Computed values

γ-InSe (R3m) with Ge on 3.12% of the In sites (5.3×10²⁰ cm⁻³), bulk layered crystal, periodic array of neutral dopants, site beside 3 Se and 1 In (in its layer's upper half, along z), at the undoped r2SCAN+rVV10 lattice, a competing form, moved to the site beside 3 Se and 1 In (in its layer's lower half, along z), site symmetry 3m by r2SCAN+rVV10 (remark: not checked against measurements) -> energy relative to the preferred form with site symmetry 3m 0.01 eV, mean nearest-neighbor distance of Ge 2.617 Å, shortest nearest-neighbor distance of Ge 2.540 Å, longest nearest-neighbor distance of Ge 2.849 Å, displacement of Ge from the lattice site 0.10 Å, magnetic moment per dopant 0.81 μB